{"compound": "w-AlN", "system": "Ga_Al-Hᵢ pair, charge 0, spin 1/2, about Cs symmetry, nucleus: Al with 4 N at 1.88 to 1.90 Å, 3.97 Å from the atom with the most spin, mean of 2 alike", "method": "r²SCAN on HSE06 geometries", "remark": "this charge is never the stable one", "aluminum-27 nuclear quadrupole coupling eQV_zz/h [MHz]": 1.76, "spin density integrated over the atom's Voronoi cell [electrons]": 0.011}
{"compound": "α-Al₂O₃", "space_group": "R3̄c, rhombohedral", "system": "point defect Ni_Al, charge -1, spin 1, about C3 symmetry, nucleus: Al with 6 O at 1.89 to 1.94 Å, 2.62 Å from the atom with the most spin", "method": "r²SCAN on HSE06 geometries", "aluminum-27 nuclear quadrupole coupling eQV_zz/h [MHz]": 1.26, "spin density integrated over the atom's Voronoi cell [electrons]": -0.002}